When Ag₂Cu₂TiTe₄ (I4̄2m, #121) (under biaxial strain of -0.75% in the (001) plane) is calculated with r2SCAN0, the calculated direct gap E_g,dir is 2.624 eV, the strain energy per atom is 0.559 meV/atom and the avg. in-plane stress (+ = tension) is -0.447 GPa.